Computed values

A neutral oxygen vacancy defect (VO) in a sheet of SrO₄Cl₂ (28-site supercell) was studied in MS0 (remark: doubtful), where its electron affinity equals 1.9 eV.
a BaCu₂Si(100) slab [No. 59] (8.3 Å slab) was studied in DFT-r2SCAN (remark: doubtful), where its density of states within about 0.2 eV of the Fermi level equals 0.461 states/eV per atom.
Cs₂AgAuTe₂ [No. 187] was studied in HSEsol, where its computed gap between filled and empty levels equals 0.157 eV.
NiAl2 [I4/mmm] was studied in DFT-r2SCAN, where its volume equals 15 Å³/atom.
Within DFT (LDA), a gold-for-silicon substitution (AuSi) in β-NaFeO2-type MgSiN₂ (6.25% Au substitution) is found to have a net spin moment of the cell of 3 μB and a largest spin moment on one atom of 0.753 μB.
a MgYScAl(110) slab [No. 216] (7.5 Å slab) was studied in DFT-r2SCAN, where its density of states within about 0.2 eV of the Fermi level equals 0.791 states/eV per atom.
Pd4Au5 [I4/mmm] was studied in DFT-r2SCAN, where its formation energy equals -0.1 eV/atom.
a Ba₂SrZn(110) slab [No. 99] (8.5 Å slab) was studied in DFT-PBEsol, where its work function equals 2.5 eV.
Within DFT-PBEsol, SrAuSn [No. 63] is found to have a density of states within about 0.4 eV of the Fermi level of 0.567 states/eV per atom.
Within r²SCAN+rVV10+SOC, Ta₅MoPt₁₀ [No. 71] (remark: doubtful: it includes the strain energy of another functional's geometry) is found to have a formation energy of -0.6 eV/atom.
Within DFT-r2SCAN, a sulfur-for-bromine substitution (SBr) in Cs₂HfBrI₅ [No. 107] (site fraction 1/4) is found to have a computed widest gap near the Fermi level of 2.410 eV and a computed gap between filled and empty levels of 0.000 eV.
Within DFT (LDA), TiSiC2 [P3m1] (remark: doubtful) is found to have a mean electron effective mass of 0.28 m_e.
A zinc-for-cobalt substitution (ZnCo) (site 4 of 5) in RhCo₄ [No. 187] (4.17% Zn substitution) was studied in DFT-PBEsol, where its density of states within about 0.4 eV of the Fermi level equals 1.105 states/eV per atom, its spin polarisation near the Fermi level equals -27.48 %, its net spin moment of the cell equals 40.42 μB and its largest spin moment on one atom equals 1.852 μB.
Within DFT-r2SCAN, InGa2Al3P6 [C2] is found to have a mean electron effective mass of 0.39 m_e.
Within DFT-PBEsol, a sulfur-for-nitrogen substitution (SN) in Lu₂C₃N₆ [No. 155] (site fraction 1/24) is found to have a computed gap between filled and empty levels of 0.741 eV.
Ca₄Ag₄Bi₃Sb [No. 6] was studied in DFT-r2SCAN, where its volume equals 26 Å³/atom.
Within PET-MAD-S 1.6+D3(BJ) (machine-learned potential), Pb substituting for Cu (site 1 of 2) in Cu3PSe4 [Pmn21] (1 in 12) is found to have a substitution energy of 0.5 eV.
Within r²SCAN+D3(BJ), Hf₂TeSe₅ [No. 6] is found to have a bulk modulus of 33 GPa.
A titanium-for-silicon substitution (TiSi) (4-fold site) in benitoite-type BaSi₄O₉ (site fraction 1/8) was studied in OFR2 (remark: doubtful: it includes the strain energy of another functional's geometry), where its substitution energy equals -0.6 eV.
Within rev-vdW-DF2, an Ag₂CuSbSe₄(100) slab [No. 121] (8.6 Å slab) is found to have a density of states within about 0.2 eV of the Fermi level of 0.528 states/eV per atom.
a Sc₃CoIn(101̄0) slab [No. 194] (11.8 Å slab) was studied in DFT-HSE06, where its work function equals 3.4 eV.
a CuIn₂Sb₂(001) slab [No. 14] (8.4 Å slab) was studied in HISS+SOC, where its computed band gap equals 0.0 eV.
Within MACE-MPA-0 (machine-learned potential), Mn₃C [No. 62] is found to have a volume of 9 Å³/atom.
an YLuO₃(0001) slab [No. 148] (9.9 Å slab) was studied in DFT-PBEsol, where its computed band gap equals 2.3 eV.
Within DFT-PBEsol, L12 AgCu₃ is found to have a volume of 13 Å³/atom.
Within DFT-r2SCAN, the (10-10) surface of SnAs [P63/mmc] (6.9 Å film) (remark: doubtful) is found to have a density of states within about 0.2 eV of the Fermi level of 0.375 states/eV per atom.
MgCdHgS₃ [No. 44] was studied in r²SCAN+rVV10+SOC, where its mean electron effective mass equals 0.17 m_e.
Within DFT-HSE06, a zirconium-for-tantalum substitution (ZrTa) (13-fold site) in Ta₃Mn [No. 123] (site fraction 1/24) is found to have a density of states within about 0.4 eV of the Fermi level of 0.545 states/eV per atom.
Y₄S₃O₄ [No. 38] was studied in rev-vdW-DF2, where its computed widest gap near the Fermi level equals 2.052 eV and its computed gap between filled and empty levels equals 2.052 eV.
a RbVBr₃(101̄0) slab [No. 194] (12.7 Å slab) was studied in DFT-HSE06, where its net magnetic moment equals 0.6 μB/atom.
Within PET-MAD-S 1.6 (machine-learned potential), a phosphorus-for-sulfur substitution (PS) (site 3 of 5) in MgPb₂Sn₂S₅ [No. 160] (site fraction 1/15) is found to have a substitution energy of 1.5 eV.
An antimony-for-sulfur substitution (SbS) in beta-GaS (site fraction 1/16) was studied in HSE06+D3(BJ) (remark: doubtful), where its computed widest gap near the Fermi level equals 1.988 eV, its net spin moment of the cell equals 0.000 μB and its largest spin moment on one atom equals 0.000 μB. In experiments on undoped GaS (P63/mmc), the band gap is 2.53 eV.